Simulation summary

r2SCAN+rVV10 predicts that Br substituting for Ge in half-Heusler TiPtGe [F-43m] (1 in 8) has a substitution energy E_sub of 3.7 eV. hybrid DFT (HSE06) gives Cl substituting for O in CuRh2O4 [I41/amd] (1 in 16) (remark: doubtful: it includes the strain energy of another functional's geometry) a substitution energy E_sub of 1.1 eV. DFT-PBEsol predicts that Au substituting for Co in FeCoHfSi2 [I-4m2] (1 in 5) has a substitution energy E_sub of 1.7 eV. DFT (LDA) predicts that mercury incorporated on the gold sublattice (7-fold site) in intermetallic Au₂SnBi₂ [P1̄, triclinic] (substitution level 1/12) (remark: doubtful: it includes the strain energy of another functional's geometry) has a substitution energy E_sub of -0.3 eV. DFT (r2SCAN) predicts that bismuth incorporated on the silicon sublattice in Li₂CdSiO₄ [Pmn2₁, orthorhombic] (substitution level 1/4) (remark: doubtful: two programs disagree under PBEsol) has a substitution energy E_sub of 8.1 eV. DFT (r2SCAN) gives mercury incorporated on the copper sublattice (site 1 of 2) in Cu₃AsS₄ [I4̄2m, tetragonal] (substitution level 1/15) a substitution energy E_sub of 1.1 eV. DFT-PBEsol gives bismuth incorporated on the tellurium sublattice in rubidium copper hafnium telluride (Rb₂Cu₂HfTe₄) [C222, orthorhombic] (substitution level 1/16) a substitution energy E_sub of 1.9 eV. DFT (LDA) predicts that bismuth incorporated on the molybdenum sublattice in ordered W₀.₅Mo₀.₅STe [R3m, rhombohedral] (substitution level 1/4) (remark: doubtful: it includes the strain energy of another functional's geometry) has a substitution energy E_sub of 4.3 eV. hybrid DFT (HSE06) gives In substituting for Si in Zr2Si2TeSe [P4mm] (1 in 8) a substitution energy E_sub of 1.5 eV. AM05 predicts that Pd substituting for Ge in Sr2GeO4 [P21/c] (1 in 4) (remark: doubtful: it includes the strain energy of another functional's geometry) has a substitution energy E_sub of 6.5 eV. PET-OMAD-S (machine-learned potential) gives sodium incorporated on the aluminum sublattice in intermetallic WAl₁₂ [Im3̄, cubic] (substitution level 1/24) a substitution energy E_sub of 1.5 eV. DFT-PBEsol predicts that Ga substituting for Pb (11-fold site) in Ba3Pb5 [Cmcm] (1 in 20) has a substitution energy E_sub of 0.3 eV. DFT (r2SCAN) gives In substituting for Mg in Ca2MgZn4Ge3 [P-4m2] (1 in 4) a substitution energy E_sub of 0.2 eV. r2SCAN+SOC gives Al substituting for Si (site 1 of 4) in Ge2Si2C [Imm2] (1 in 20) (remark: doubtful: it includes the strain energy of another functional's geometry) a substitution energy E_sub of 0.5 eV. DFT (r2SCAN) gives iron incorporated on the iridium sublattice in intermetallic IrAl₃ [P4₂/mnm, tetragonal] (substitution level 1/8) a substitution energy E_sub of 1.6 eV. hybrid DFT (HSE06) gives Cr substituting for In in In2S3 [R-3c] (1 in 12) (remark: doubtful: it includes the strain energy of another functional's geometry) a substitution energy E_sub of -0.6 eV.